First-principles data

r²SCAN predicts that Ti_{Ge} in alpha-germanium (ground-state structure at each charge state q) has a defect relaxation volume in charge state -1 at EF = E_VBM of 9.0 Å³, a relaxation volume in charge state -1 with the Fermi level at the conduction band minimum of 1.5 Å³, a minimum dE_f/dε over defect orientations for biaxial tensile strain in the (001) plane, q = -1, EF at the VBM of -66 meV/%, a (dE_f/dε_∥)_max over orientations, (001) biaxial strain, tension positive, q = -1, EF = E_VBM of -46 meV/%, a lowest slope of formation energy vs. tensile strain among defect orientations, uniaxial stress along [110], charge -1, Fermi level at the valence band maximum of -32 meV/% and a formation energy change per unit tensile strain under [110] uniaxial stress, highest value over orientations, q = -1, EF at the valence band maximum of -22 meV/%.
rev-vdW-DF2 gives CH3C(CH3)N_ads on molybdenum (321) a net charge of the adsorbed species by Bader analysis of -1.00 e, an adsorbate-induced work function change, one adsorbate per 1.11 nm² of -0.27 eV and an upper end of the adsorbate's harmonic vibrational spectrum of 2999 cm^-1.
GGA-PBEsol predicts that He diffusing interstitially in fcc metallic rhodium (path: the lowest for long-range travel) (remark: this method missed its lab check) has a migration volume (positive if pressure raises the barrier) of 0.9 Å³, a strain derivative of the migration barrier for biaxial strain in the (111) plane (tensile positive), minimum over orientations of -74 meV/%, a biaxial strain sensitivity of the activation energy for migration, (111) plane, tension positive, signed maximum over orientations of 24 meV/%, a min. dE_m/dε over orientations (uniaxial stress ∥ [100], tensile ε > 0) of -11 meV/% and a largest (most positive) strain coefficient of the migration energy among orientations, under uniaxial tension along [100] of 2 meV/%.
r²SCAN predicts that Vac_{Si} in lutetium monosilicide (LuSi) (Cmcm) (remark: this method missed its lab check on diffusion in compounds; a lower path may exist) has an Em (∥ a) of 4.18 eV, an activation energy for diffusion along a (formation + migration), stoichiometric crystal at 300 °C of 6.29 eV, a migration barrier along b of 4.31 eV and an activation energy for diffusion along b (formation + migration), stoichiometric crystal at 300 °C of 6.41 eV.
HSE predicts that Cr_{Si} in β-silicon nitride (P6_3/m) (charge +1, spin 1/2, about Cs symmetry, nucleus: Si with 4 N at 1.72 to 1.76 Å, 3.04 Å from the atom with the most spin, mean of 3 alike) has an integrated spin magnetization in the atom's Voronoi volume of 0.006 electrons, a s-projected spin magnetization within the atom's PAW sphere of 0.002 electrons and a spin-up minus spin-down p occupation in the atom's PAW sphere of 0.004 electrons.
r²SCAN predicts that the O_{As}–Vac_{Ga} pair in cubic gallium(III) arsenide (ground-state structure at each charge state q) has a defect relaxation volume in charge state -1 at EF = E_VBM of -30.7 Å³, a relaxation volume in charge state -1 with the Fermi level at the conduction band minimum of -48.4 Å³, a minimum dE_f/dε over defect orientations for biaxial tensile strain in the (001) plane, q = -1, EF at the VBM of 129 meV/%, a (dE_f/dε_∥)_max over orientations, (001) biaxial strain, tension positive, q = -1, EF = E_VBM of 174 meV/%, a lowest slope of formation energy vs. tensile strain among defect orientations, uniaxial stress along [110], charge -1, Fermi level at the valence band maximum of 34 meV/% and a formation energy change per unit tensile strain under [110] uniaxial stress, highest value over orientations, q = -1, EF at the valence band maximum of 137 meV/%.
B2GP-PLYP-D3(BJ)//ωB97X-D3(BJ) predicts that the gas-phase ion-pair formation e⁻ + In(CH2SiMe3)Cl2 → InCl2⁻ + CH2SiMe3⁺ (rearranged) + e⁻ (remark: not checked against measurements) has a thermodynamic energy threshold E_thr at 0 K of 5.90 eV.
r²SCAN+rVV10 with PBEsol's Born charges and ε∞ gives CaHfO3 (perovskite) (0% biaxially strained (110) film, P-1 structure, pseudo-cubic axes a ≤ b, single-domain fixed-strain response at 0 K) (remark: not checked against measurements) a ⟨εs⟩ of 28.5, a static k value in the film thickness direction of 31.5, a static k-value in the a direction of 37.8, a b-axis static dielectric constant of 24.0 and a static permittivity parallel to the c axis of 23.7.
r²SCAN gives an isolated [100] wire in vacuum, 1.2 nm in diameter, of AlPt (P2_13) (Al19Pt19 per period, 38 atoms in total) an average change in bond distances from the unrelaxed bulk cut to the optimized geometry of -1.1 % and a maximum wire width measured from nucleus to nucleus of 11.2 Å.
vdW-DF2 gives the SiH4/RuO2(110) adsorption system with a bare substrate (associative (non-dissociative) adsorption at 0.85 nm⁻²) (remark: at best metastable, as a reacted form is lower in r2SCAN+rVV10) a shortest adsorbate–surface H–Ru distance of 1.79 Å.
rev-vdW-DF2//r²SCAN+rVV10 gives the removal of one surface atom as SiCl4(g) on rearranged amorphous SiO2 surface with free OH at an adsorbed HCl coverage of 4.1 nm⁻² (1.45 nm² supercell) (remark: not checked against measurements; a rebuilt layer, which a real surface needn't reach; an upper bound; one patch of a glass that a learned potential made) an energy cost of removal at the easiest site found, with any ligands abstracted from the surface of 5.47 eV.
r²SCAN+rVV10 gives HNMe2 adsorbed on amorphous HfO2 with 6.7 OH per nm² (associative (non-dissociative) adsorption at 0.84 nm⁻²) (remark: one small patch, and a learned potential made the glass) a deformation energy of the surface of 0.25 eV, an adsorbate preparation energy of 0.02 eV, an interaction energy between the distorted adsorbate and distorted surface of -1.63 eV and an adsorption energy contribution from nonlocal vdW correlation of -0.38 eV.
HSE06 on r²SCAN geometries gives an In atom (bonded to 5 O at 2.04 to 2.34 Å) in amorphous InGaZnO4 of low density (4.75 g/cm³) (defect-free, quenched sample 6) (remark: such values missed their lab check, which had only other elements; a learned potential made the glass; the sign means little, as η is near 1) a ¹¹⁵In C_Q of -214 MHz.
r²SCAN+rVV10 with HSE06 band edges predicts that C on S's site in wurtzite CdS (P63mc) (in the growth that favours it most, with chemical potentials relative to the elements of 0 eV for C and -1.57 eV for S) (remark: not checked against measurements) has a formation energy (EF = Eg/2) of 4.98 eV.
HSE06-D3(BJ)//r²SCAN+rVV10 predicts that the ligand transfer F* + BCl3 → Cl* + BFCl2, which hands Cl to a top Al atom (originally bonded to 3 O and 3 F; already with 1 Cl in place of as many F) on F-terminated α-Al2O3(0001) (15.3 F/nm²) (1.37 nm² supercell) (remark: not checked against measurements) has a pre-reaction adsorption energy, negative for a bound state of -0.41 eV and a net reaction energy including product desorption, relative to the separated reactants, for the lowest-energy surface form found of 0.58 eV.
ωB97M-V without VV10//ωB97X-D3(BJ) gives gaseous AlHPh (name: hydrido(phenyl)aluminium) a μ_tot of 0.91 D.
PBEsol on HSE06 geometries gives the mean line of the regular N atoms inside the GaN in a stack of Al2SiO5 on GaN(0001) (remark: one small model of the interface) a spread (standard deviation) of initial-state 1s core-level shifts among nitrogen atoms of 0.06 eV.
DD-RSH-CAM gives Cl_{i} in magnesium aluminum oxide spinel (remark: the guest may have taken a host atom's site) a closest chlorine–aluminum distance, charge state 0 of 2.30 Å and a closest chlorine–aluminum distance, charge state -1 of 2.30 Å.
r²SCAN+rVV10 gives N2 adsorbed on Si(100)-(2×1), with one NH2 and one H on each dimer, and every NH2 on the same side of the row (coverage 0.85 per nm², intact) (remark: not checked against measurements) an electronic adsorption energy ΔE_ads, exothermic negative of -0.10 eV.
r²SCAN gives Ni_{La} in hexagonal lanthanum(III) oxide (remark: this charge state isn't settled) a QTAIM charge of the Ni atom with the defect in the +2 charge state of 1.37 e.
GGA-PBEsol predicts that polar o-ZrO2 co-doped on the cation sublattice with Y (3.12%) and Ta (3.12%) (cell relaxed to zero stress, single Zr30YTaO64 SQS, all units switched together through Pbcm, oxygen penetrating the cation planes) (remark: the same calculation in r2SCAN+rVV10 missed its lab check; real films switch at far lower fields) has an intrinsic switching field from the maximum slope of the energy path, forward of 14.6 MV/cm and an ideal coercive field from the steepest point of the switching energy profile, backward of 14.9 MV/cm.
scalar-relativistic r²SCAN predicts that an isolated pair of neutral Rb and Ag atoms (lowest electronic state found, classical scattering by the repulsive part of the potential, by centre-of-mass energy) (remark: not checked against measurements) has a MTCS at 100 eV of 4.80 Å², a MTCS at 300 eV of 3.07 Å², a MTCS at 1000 eV of 1.75 Å² and a MTCS at 3000 eV of 0.911 Å².
r²SCAN+rVV10//rev-vdW-DF2 gives cleavage of adsorbed cyclo[CH(SiH3)CHCHCHCH] into adsorbed cyclopentadienyl and adsorbed SiH3 on the Si-terminated TaSi2(10-12) surface (remark: not checked against measurements; an adsorbed state has a lower form, perhaps behind a barrier) a ΔEr (each adsorbed species calculated separately) of -0.60 eV.
RPBE gives 2-atom Pt cluster on the Co(0001) surface (lowest in energy among the flat-lying isomers) a shortest Pt-Pt internuclear distance in the cluster of 2.70 Å, a shortest adsorbate–Co(surface) distance of 2.43 Å, a total Bader charge of the cluster of -0.84 e, a Hirshfeld net spin population N↑ − N↓ of the cluster of 1.2 Bohr magnetons and an E_adh (vs. isolated cluster at its as-adsorbed geometry, positive if bound) of 6.31 eV.